DFT results

r2SCAN+D3(BJ)-ATM run on SrTiP2O8 (C2/c), germanium at the phosphorus position, 1 out of 8 finished: net spin moment of the cell = 1 μB, largest spin moment on one atom = 0.725 μB
DFT (LDA) run on Rb2Cd2OSe2 (C2/m), phosphorus at the selenium position, 1 out of 8 finished: net spin moment of the cell = 1 μB, largest spin moment on one atom = 0.586 μB
PBEsol+D3(BJ) run on MgCdZnSe3 (P3m1), arsenic at the selenium position (next to 1 Cd and 3 Mg), 1 out of 12 (remark: doubtful: the moment doesn't fit the electron count, so bands are partly filled on this k-mesh) finished: net spin moment of the cell = 0.742 μB, largest spin moment on one atom = 0.210 μB
DFT-r2SCAN run on BaI2O6 (C2/c), nitrogen at the oxygen position (site 3 of 3), 1 out of 24 finished: net spin moment of the cell = 1 μB, largest spin moment on one atom = 0.686 μB
HISS run on Gd3CI3 (P2_1/m), zirconium at the gadolinium position (3-fold site), 1 out of 12 finished: net spin moment of the cell = 80.21 μB, largest spin moment on one atom = 7.154 μB
PBEsol+SOC run on FrCrSe2 (R3m), arsenic at the selenium position (site 1 of 2), 1 out of 14 (remark: doubtful: the moment doesn't fit the electron count, so bands are partly filled on this k-mesh) finished: net spin moment of the cell = 20.16 μB, largest spin moment on one atom = 3.060 μB, largest orbital moment on one atom, in size = 0.005 μB
DFT (LDA) run on Na2Ga2GeS6 (Fdd2), neutral gallium vacancy, supercell of 44 atoms finished: net spin moment of the cell = 1 μB, largest spin moment on one atom = 0.514 μB
r2SCAN+rVV10 run on BaMnO3 (R3m), neutral manganese vacancy (site 3 of 3), supercell of 30 atoms finished: net spin moment of the cell = 5 μB, largest spin moment on one atom = 2.546 μB
TASK run on β-Y2Si2O7, chromium at the silicon position, dopant: Cr, 25% finished: net spin moment of the cell = 2 μB, largest spin moment on one atom = 1.977 μB
DFT-r2SCAN run on Ba3W2O9 (R-3c), rhodium at the tungsten position, 1 out of 4 finished: net spin moment of the cell = 3 μB, largest spin moment on one atom = 1.093 μB
DFT-r2SCAN run on GeO2 (I4/m), vanadium at the germanium position, dopant: V, 12.5% finished: net spin moment of the cell = 1 μB, largest spin moment on one atom = 0.841 μB
DFT-r2SCAN run on CdCN2 (R-3m), Mn substituting for Cd, 25% Mn finished: net spin moment of the cell = 5 μB, largest spin moment on one atom = 4.427 μB
DFT-r2SCAN run on Hg2ZnO3 (Cmc2_1), neutral zinc vacancy, supercell of 36 atoms (remark: doubtful: the moment doesn't fit the electron count, so bands are partly filled on this k-mesh) finished: net spin moment of the cell = 0.831 μB, largest spin moment on one atom = 0.193 μB
DFT-HSE06 run on ordered Ba0.8Sr0.2Te (R-3m), arsenic at the tellurium position (site 2 of 3), 1 out of 20 finished: net spin moment of the cell = 1 μB
DFT-PBEsol run on kaliochalcite (KH3Cu2S2O10), neutral copper interstitial, supercell of 36 atoms finished: net spin moment of the cell = 3 μB, largest spin moment on one atom = 0.552 μB
r2SCAN+rVV10 run on YAG (Y3Al5O12), hafnium at the yttrium position, 1 out of 12 finished: net spin moment of the cell = 1 μB, largest spin moment on one atom = 0.342 μB
SCAN+rVV10 run on In2Al4P5Sb (P3m1), neutral copper interstitial defect, supercell of 36 atoms (remark: doubtful) finished: net spin moment of the cell = 1 μB
r2SCAN+D3(BJ)-ATM run on zinc-blende MgTe, bromine at the tellurium position, 1 out of 27 (remark: doubtful) finished: net spin moment of the cell = 0.000 μB, largest spin moment on one atom = 0.000 μB
r2SCAN+rVV10 run on ordered HfS1.4Se0.6, arsenic at the sulfur position (site 6 of 7) in a sheet, 1 out of 14 (remark: doubtful) finished: net spin moment of the cell = 0.333 μB, largest spin moment on one atom = 0.069 μB
DFT-PBEsol run on perovskite KVF3 (Pm-3m), neutral F vacancy, 40-atom cell (remark: not the ground state) finished: net spin moment of the cell = 24.93 μB, largest spin moment on one atom = 2.231 μB
r2SCAN+rVV10 run on MgZn2O3 (P-3m1), neutral zinc vacancy (site 2 of 2), supercell of 48 atoms finished: net spin moment of the cell = 2 μB, largest spin moment on one atom = 0.189 μB
vdW-DF-C09 run on Cs2ZrCl4Br2 (C2/m), neutral bromine vacancy, supercell of 36 atoms finished: net spin moment of the cell = 0.999 μB, largest spin moment on one atom = 0.567 μB
r2SCAN+D3(BJ)-ATM run on Ca4LuB3O10 (Cm), germanium at the boron position (site 2 of 2), 1 out of 6 finished: net spin moment of the cell = 1 μB, largest spin moment on one atom = 0.124 μB
DFT-r2SCAN run on CuHgF5 (C2/m), cadmium at the copper position, 1 out of 4 (remark: doubtful: the moment doesn't fit the electron count, so bands are partly filled on this k-mesh) finished: net spin moment of the cell = 1.859 μB, largest spin moment on one atom = 1.090 μB
DFT-r2SCAN run on triclinic CuWO4 (P-1), scandium at the tungsten position, 1 out of 4 (remark: not the ground state; doubtful: two programs disagree under PBEsol) finished: net spin moment of the cell = 3.003 μB
DFT-r2SCAN run on CaPdF5 (C2/c), oxygen at the fluorine position (site 1 of 3), dopant: O, 3.33% (remark: doubtful: a missing or small moment may come from starting with too little spin, or none) finished: net spin moment of the cell = 1 μB, largest spin moment on one atom = 0.302 μB
mBJ run on MgGeP2 (I-42d), rhodium at the germanium position, 1 out of 8 finished: net spin moment of the cell = 1 μB, largest spin moment on one atom = 0.342 μB
DFT-r2SCAN run on Rb2AgAuH6 (I4/mmm), neutral silver vacancy, supercell of 40 atoms finished: net spin moment of the cell = 1 μB, largest spin moment on one atom = 0.142 μB
DFT-r2SCAN run on ordered CdSe0.125Te0.875 (P3m1), bismuth at the tellurium position (site 1 of 7), 1 out of 21 (remark: doubtful: the moment doesn't fit the electron count, so bands are partly filled on this k-mesh) finished: net spin moment of the cell = 0.556 μB, largest spin moment on one atom = 0.150 μB
DFT-PBEsol run on chalcopyrite CuInS2 (I-42d), Se substituting for In, 1 in 8 (remark: doubtful) finished: net spin moment of the cell = 0.411 μB, largest spin moment on one atom = 0.081 μB
DFT-r2SCAN run on Ti5Pt4NiGe5 (Cm), neutral titanium vacancy (site 1 of 5), supercell of 45 atoms (remark: doubtful) finished: net spin moment of the cell = 1.983 μB
DFT-r2SCAN run on MnFe2Ni (P-6m2), neutral Mn vacancy, 36-atom cell (remark: doubtful) finished: net spin moment of the cell = 86.32 μB